First-principles data

At the AM05 level, ZnMg5Te2SSe3 in P1, #1 shows a Mg5ZnS3Se3–Mg5ZnTe3Se3 mixing energy (R3 endmembers as reference) of -0.157 meV atom⁻¹.
At the PBE0 level, ZnMg5TeS2Se3 in P1, #1 (remark: doubtful: it includes the strain energy of another functional's geometry) shows a Mg5ZnS3Se3–Mg5ZnTe3Se3 mixing energy (R3 endmembers as reference) of 1.880 meV atom⁻¹.